When Ba3Ga2 (P4/mbm) is calculated with r2SCAN+SOC, the density of states within about 0.4 eV of the Fermi level is 1.121 states/eV per atom.
When neutral V<sub>Co</sub> (site 2 of 2) in rhombohedral SrCo<sub>4</sub>O<sub>8</sub> (#166) (26-atom simulation cell, with respect to the elemental phases) is calculated with r2SCAN meta-GGA, the formation energy is 5.59 eV.
When trigonal NaGeBiTe<sub>3</sub> (#156) is calculated with DFT (PBEsol), the bulk modulus is 35 GPa.
When As<sub>Se</sub> in orthorhombic Ga<sub>2</sub>SSe<sub>2</sub> (#44) (1 in every 18 substituted) is calculated with r2SCAN meta-GGA, the substitution energy is 1.83 eV.
When a (110)-oriented film of Ir<sub>5</sub>CoAl<sub>4</sub> (thickness ≈ 8 Å, Rh substituted for the outermost Co) is calculated with HISS (remark: doubtful), the work function is 5.06 eV.
We ran HSE12 on Sn substituting for Si in BaCuAlSi2 (I-4m2) (1 in 10) and found that its density of states within about 0.4 eV of the Fermi level is 0.163 states/eV per atom.
We ran r2SCAN meta-GGA on monoclinic Mg<sub>3</sub>BeGe<sub>4</sub>P<sub>8</sub> (#5) and found that its hole mass (harmonic mean over directions) is 0.321 m_e, its median energy of the optical transitions is 4.698 eV and its energy of mixing from MgGeP2 and BeGeP2 in the I-42d structure is 40.01 meV/atom.
We ran mBEEF on orthorhombic LaPtSiGe (#38) and found that its calculated band gap is 0.00 eV.
We ran DFT-LDA on Br substituting for Cl in a sheet of Li2HfCl6 (1 in 24) and found that its calculated widest gap near the Fermi level is 3.858 eV and its calculated gap between filled and empty levels is 3.858 eV.
We ran OFR2 on monoclinic Cs<sub>2</sub>KHSe<sub>2</sub>O<sub>8</sub> (#12) and found that its volume is 17.7 Å³/atom.
When a tetragonal PdAsO<sub>4</sub>(110) slab (#109) (t<sub>film</sub> = 9.2 Å) is calculated with DFT-LDA, the work function is 7.46 eV.
We ran r2SCAN+SOC on a monoclinic TiTa<sub>2</sub>Nb<sub>2</sub>(100) slab (#12) (t<sub>film</sub> = 6.7 Å) and found that its calculated band gap is 0.00 eV.